Simulation summary

TlAlTe2 (space group I4/mcm) by WC → computed bandgap energy 0.56 eV
orthorhombic In8SeSTe6 (space group Cmm2) by HSE03 → computed bandgap energy 0.24 eV
monoclinic Na2LaYO4 (space group C2/m) by LDA (VWN) → computed bandgap energy 3.81 eV
trigonal GaAlN2 (space group P3m1) by rSCAN → computed bandgap energy 3.42 eV